An O atom (bonded to 3 Ga; 2.62 Å from the defect) at interstitial H (charge -1; as H on metal; nearest metals Zn at 1.6 Å, Ga at 1.8 Å, Ga at 2.7 Å, In at 3.1 Å and Ga at 3.3 Å) in amorphous InGaZnO4 was studied in r2SCAN (remark: such values missed their lab check; a learned potential made the glass; usually not the lowest form at this charge), where its C_Q(¹⁷O) equals 5.74 MHz and its EFG tensor asymmetry equals 0.37.